formula & symmetry & system & functional & r²SCAN adsorption energy of H2O [eV] & r²SCAN adsorption energy of NH3 [eV] & H2O adsorption energy minus NH3 adsorption energy with the r2SCAN meta-GGA functional [eV] \\
\hline
cobalt monoboride(001) slab & Pnma & slab: large & r2SCAN meta-GGA & -0.80 & -1.33 & 0.52 \\